Computed values

With optB88-vdW//r2SCAN+rVV10, we obtain for the reaction CoCp(CO)2 → C7H4CoO2* + H* (by C-H scission; CoCp(CO)2 = dicarbonyl(cyclopentadienyl)cobalt) at a full inhibitor layer of bis(dimethylamino)dimethylsilane (bound by SiMe2(NMe2)2 → SiC6H17N2* + ½ H2; 1.9 per nm²) on clean Ru(0001) (1.57 nm² cell) (remark: not checked against measurements; an unconfirmed saddle; the inhibitors move aside, over an unknown barrier) a transition-state level, with the zero of energy at the separated reactants of 0.81 eV, a transition-state energy relative to the adsorbed state of 1.47 eV and an inhibitor-induced shift in transition-state energy (inhibited minus uninhibited surface, each at its best site) of 3.23 eV. Calculations on the reaction [C4H7O2]* + Ru(EtCp)2 → EtCp* + [C4H7O2]Ru(EtCp) (Ru(EtCp)2 = bis(ethylcyclopentadienyl)ruthenium) at a full inhibitor layer of butanoic acid (bound by nPrCOOH + OH* → C4H7O2* + H2O; 3.4 per nm²) on a-SiO2 with a surface OH coverage of 4.1 per nm² (1.45 nm² cell) with r2SCAN+rVV10 (remark: not checked against measurements; a higher saddle may lie on the way; from a constrained structure, not a true saddle; one patch of a glass that a learned potential made; the slab has a lower form) yield a transition-state level, with the zero of energy at the separated reactants of 3.20 eV and a transition-state energy relative to the adsorbed state of 4.05 eV. Calculations on the reaction N-H* + Ru(EtCp)2 → N-Ru(EtCp)* + EtCpH (Ru(EtCp)2 = bis(ethylcyclopentadienyl)ruthenium) at a full inhibitor layer of trichloro(propyl)silane (bound by Si(nPr)Cl3 + H* → SiC3H7Cl2* + HCl; 2.6 per nm²), less one molecule per cell, on amorphous Si3N4 surface with 4.3 NH2 nm⁻² and 4.3 NH nm⁻² (1.16 nm² cell) with rev-vdW-DF2//r2SCAN+rVV10 (remark: not checked against measurements; its edge-sharing tetrahedra may be unusually reactive; one patch of a glass that a learned potential made; the slab has a lower form) yield a transition-state level, with the zero of energy at the separated reactants of 3.05 eV, a transition-state energy relative to the adsorbed state of 3.73 eV, an inhibitor-induced shift in transition-state energy (inhibited minus uninhibited surface, each at its best site) of 1.43 eV, an energy of the adsorbed products relative to the separated reactants of 2.23 eV and a ΔE_r for non-interacting reactants going to non-interacting products of 2.27 eV. Calculations on the reaction O-H* + GeH4 → O-GeH3* + H2 on amorphous Al2O3 with 7.2 OH per nm² (1.11 nm² cell) with ωB97M-V//r2SCAN+rVV10 (remark: r2SCAN+rVV10 missed its lab check on barriers; a higher saddle may lie on the way; a lower path may exist; one patch of a glass that a learned potential made; other bonds change too; the slab has a lower form) yield a transition-state level, with the zero of energy at the separated reactants of 1.45 eV. With HSE06-D3(BJ)//r2SCAN+rVV10, we obtain for the reaction O-H* + Hf(MeCp)2Me(OMe) → O-Hf(MeCp)2(OMe)* + CH4 (Hf(MeCp)2Me(OMe) = methoxo(methyl)bis(methylcyclopentadienyl)hafnium) at a full inhibitor layer of butanethiol (bound by BuSH + OH* → C4H9S* + H2O; 3.3 per nm²), less one molecule per cell, on a-HfO2 with a surface OH coverage of 6.7 per nm² (1.19 nm² cell) (remark: not checked against measurements; one patch of a glass that a learned potential made) a transition-state level, with the zero of energy at the separated reactants of -0.41 eV, a transition-state energy relative to the adsorbed state of 0.60 eV, an inhibitor-induced shift in transition-state energy (inhibited minus uninhibited surface, each at its best site) of 0.25 eV, an energy of the adsorbed products relative to the separated reactants of -2.57 eV and a ΔE_r for non-interacting reactants going to non-interacting products of -2.50 eV. With rev-vdW-DF2//r2SCAN+rVV10, we obtain for the reaction GaCl3 → GaCl2* + Cl* at a full inhibitor layer of butanethiol (bound by BuSH → C4H9S* + ½ H2; 5.9 per nm²), less one molecule per cell, on clean Mo(110) (1.54 nm² cell) (remark: not checked against measurements; the inhibitors move aside, over an unknown barrier; the top may be a constrained point on the way into the layer) a transition-state level, with the zero of energy at the separated reactants of -0.69 eV. Calculations on the reaction Hf(NMe2)4 → C8H23HfN4* + H* (by C-H scission; Hf(NMe2)4 = tetrakis(dimethylamido)hafnium) at a full inhibitor layer of trichloro(propyl)silane (bound by Si(nPr)Cl3 → SiC3H7* + 3 Cl*; 1.3 per nm²), less one molecule per cell, on clean W(110) (1.48 nm² cell) with optB88-vdW//r2SCAN+rVV10 (remark: not checked against measurements; the inhibitors move aside, over an unknown barrier) yield a transition-state level, with the zero of energy at the separated reactants of -2.94 eV, a transition-state energy relative to the adsorbed state of 0.42 eV, an inhibitor-induced shift in transition-state energy (inhibited minus uninhibited surface, each at its best site) of -0.01 eV and an energy of the adsorbed products relative to the separated reactants of -3.72 eV. With rev-vdW-DF2 on r2SCAN+rVV10 geometries, we obtain for the reaction Si-H + H2O → Si-OH + H2 of one molecule with one Si-H bond in amorphous Si40C44H60 (SiC:H, [H] = 42 at.%) (at one 1.48 Å bond picked as typical, with the attacked Si bonded to H at 1.48, C at 1.92, C at 1.93 and C at 2.03 Å, and the leaving H to 1 Si) (remark: barely checked against measurements; the glass is a bond-switching model; probably about 0.2 eV too low, to judge by coupled cluster on molecules) an energy of the transition state with respect to the separated reactants (free molecule and glass) of 1.91 eV and an activation barrier ΔE‡ referenced to the molecule's most stable precursor state at the bond of 1.99 eV. Calculations on the reaction AlMe2(OiPr) → AlMe(OiPr)* + Me* (AlMe2(OiPr) = isopropoxodimethylaluminium) at a full inhibitor layer of acetylacetone (enol) (bound by Hacac → C5H7O2* + ½ H2; 2.7 per nm²) on bare Cu(111) (1.48 nm² cell) with r2SCAN+rVV10 (remark: not checked against measurements; the inhibitors move aside, over an unknown barrier; the top may be a constrained point on the way into the layer) yield a transition-state level, with the zero of energy at the separated reactants of -0.23 eV and an inhibitor-induced shift in transition-state energy (inhibited minus uninhibited surface, each at its best site) of 1.01 eV. With optB88-vdW//r2SCAN+rVV10, we obtain for the reaction RuCp2 → C10H9Ru* + H* (by C-H scission, on the surface's metal atoms; RuCp2 = bis(cyclopentadienyl)ruthenium) at a full inhibitor layer of aniline (bound by aniline → C6H6N* + ½ H2; 4.5 per nm²) on clean TiN (100) facet (1.78 nm² cell) (remark: not checked against measurements; from a constrained structure, not a true saddle) a transition-state level, with the zero of energy at the separated reactants of 3.16 eV and an inhibitor-induced shift in transition-state energy (inhibited minus uninhibited surface, each at its best site) of 2.48 eV.